DFT results

| Compound | Symmetry | Functional | Volume [Å³ per atom] |
|---|---|---|---|
| Sc2CrPd9 | P4/mmm | DFT (PBEsol) | 14.9 |